First-principles data

formula & symmetry & theory & remark & bulk modulus [GPa] \\
\hline
Ru₆Cu₂Ni & #71 & PET-OMat-S (machine-learned potential) & - & 233 \\
Ga₄InAsSb₄ & #160 & PET-OMat-S (machine-learned potential) & - & 44 \\
Fe₃MnTe₄ & #215 & MACE-MPA-0 (machine-learned potential) & not the ground state & 11 \\
Ag₂La₄As₄SO & #8 & SevenNet-0 (machine-learned potential) & - & 58 \\
Cu₂SiSe₃ & #36 & PET-OMAD-S (machine-learned potential) & - & 71 \\
MoZr₂B₆ & #191 & PBEsol & - & 268 \\
Y₆CSe₅ & #12 & PET-OMat-S (machine-learned potential) & - & 74 \\
Zn₃Au₅PdMg₃ & #44 & PBEsol & - & 118 \\
Ba3Pt4Sn4 & I-43m & HISS & - & 76 \\
Gd₄Rb₃CsSe₈ & #166 & PBEsol & - & 38 \\
Zn₂Ag₃F₈ & #12 & PET-MAD-S 1.6 (machine-learned potential) & - & 33 \\
BeCd3SeTe3 & Cm & PBEsol & - & 46 \\
RbKMgSnTe4 & I222 & SevenNet-l3i5 (machine-learned potential) & - & 17 \\
Mg3Y3AgZn2 & P-62m & PBEsol & - & 61 \\
CrFe4Al6 & Immm & MACE-MPA-0 (machine-learned potential) & - & 109 \\
BaMgCdPAs & Cmc21 & PBEsol & - & 53 \\
CdTlSbBr₆ & #149 & PBEsol & - & 16 \\
KFr₃BrCl₃ & #38 & PBEsol & - & 14 \\
GaInYLa & #216 & MACE-MPA-0 (machine-learned potential) & - & 54 \\
Ir₃CoMo₁₂ & #202 & PET-OMat-S (machine-learned potential) & - & 262 \\
RuZn6 & Fm-3m & PBEsol & - & 123 \\
AlFe₅Si₄ & #123 & MACE-MPA-0 (machine-learned potential) & - & 293 \\
Hg₂ZnCdSTe₃ & #38 & MACE-MPA-0 (machine-learned potential) & - & 39 \\
InAuNi₂ & #119 & PBEsol & - & 168 \\
Ga₂In₅As₇ & #160 & PBEsol & - & 58 \\
BiYLaTe & #160 & PET-MAD-S 1.6 (machine-learned potential) & - & 49 \\
BaGa2Al4 & Cmmm & PBEsol & - & 54 \\
GaRu₂Sc₂Hf & #139 & r2SCAN & - & 138 \\
MnAsS₄ & #12 & rVV10 & - & 42 \\
MgPbSnSe3 & P3m1 & PBEsol & - & 58 \\
SnBe₂SiSb₄ & #82 & r2SCAN & - & 57 \\
CuCo₆ & #12 & MACE-MPA-0 (machine-learned potential) & - & 191 \\